First-principles data

Ag<sub>2</sub>HgGeTe<sub>4</sub>(1 0 0) surface (I-42m), film thickness 6.3 Å | PET-OMAD-S+D3(BJ) (machine-learned potential) | surface energy 0.6 J m-2
BaZn<sub>2</sub>Sb<sub>2</sub>(1 0 0) surface (P4/nmm), film thickness 12.6 Å | BEEF-vdW (remark: doubtful: it includes the strain energy of another functional's geometry) | surface energy 0.4 J m-2